crystal  system  functional  remark  average bond-vector change from doping in cation layer 7, counting from the positively polarized face [Å]
unsupported w-GaN(0001) film (P6_3mc, 7 cation layers)  2 × 2, OH⁻ and H⁺ adsorbed on the positive and negative faces respectively, 3 of each per cell, 1 In for Ga per 35 Å² cell in the outermost cation layer on the positive side  r²SCAN+rVV10  not checked against measurements  0.00